Calculated properties

| compound | symmetry | functional | magnetic moment [μ_B/atom] |
|---|---|---|---|
| tetragonal O5 Os1 Sr1 | P4/nmm | r2SCAN+rVV10 | 0.0 |
| cubic Ag1 Mg2 Pt1 | Fm-3m | LDA | 0.0 |
| spinel Na2WO4 | - | r²SCAN | 0.0 |
| 3R-AgRhO2 | - | r2SCAN+rVV10 | 0.0 |